Compound & Space group & Case & Functional & Remark & Result \\
\hline
InAlSb2 & P-4m2 & at 2 GPa & GW (G₀W₀@LDA) & - & calculated band gap 1.20 eV \\
Cu3ZnV8O16 & C2 & - & PBE+U & - & largest spin moment on one atom 1.850 μB \\
MgCdZn2Se4 & Pm & - & PET-OMAD-S+D3(BJ) (machine-learned potential) & - & shear modulus (Hill average) 19.22 GPa; Young's modulus (Hill average) 51.96 GPa; Poisson's ratio (Hill average) 0.352; longitudinal speed of sound in a polycrystal 4.072 km/s; transverse speed of sound in a polycrystal 1.947 km/s; elastic Debye temperature 226.4 K \\
AuAg3In2 & P-6m2 & +1.2% biaxial strain in the (0001) plane & DFT-PBEsol & - & lattice constant a 4.783 Å; lattice constant c 5.691 Å; density 11.05 g/cm³; mean distance to the nearest neighbour 2.780 Å; shortest distance from Ag to its first shell of neighbours 2.762 Å; longest distance from Ag to its first shell of neighbours 3.114 Å \\
orthorhombic Ni$_{2}$InSn & Pmm2 & - & DFT-PBE & - & magnetic moment 0.00 μB per atom \\
W2Se3Te & - & sheet, +0.75% uniaxial strain in its plane, at right angles to a shortest lattice vector & DFT-r2SCAN & doubtful & electron affinity 3.91 eV \\
hexagonal CsLiO & P6$_{3}$/mmc & - & DFT (LDA) & - & calculated band gap 1.73 eV \\
ilmenite-type MnGeO$_{3}$ & R-3 & at 10 GPa & DFT-PBEsol & doubtful & hole mass (harmonic mean over directions) 2.476 m_e \\
trigonal In$_{3}$GaP$_{4}$ & P3m1 & - & DFT-PBE & doubtful: it includes the strain energy of another functional's geometry & formation energy -0.26 eV per atom \\
BeHgZn2Te4 & C2 & - & DFT-PBEsol & - & hole mass (harmonic mean over directions) 0.187 m_e \\
orthorhombic ZrNb & Cmmm & - & DFT-r2SCAN & - & volume 20.2 Å³ per atom \\
cubic FePtPd$_{2}$ & Fm-3m & at 4 GPa & DFT-r2SCAN & - & density of states within about 0.2 eV of the Fermi level 0.675 states/eV per atom; mean Fermi velocity 3.391 10⁵ m/s; spin polarisation near the Fermi level -35.17 %; largest spin moment on one atom 3.479 μB \\
trigonal SiGe & P3m1 & - & GFN1-xTB (tight binding) & - & bulk modulus 77 GPa \\
In4TeSeS2 & - & sheet & r2SCAN+D4 & doubtful & electron affinity 4.06 eV \\
tetragonal Li$_{4}$AsH & I4$_{1}$/a & - & HSE06@PBE & - & calculated band gap 1.57 eV \\
monoclinic BaSO$_{3}$ & P2$_{1}$/m & - & DFT-r2SCAN & - & volume 16.4 Å³ per atom \\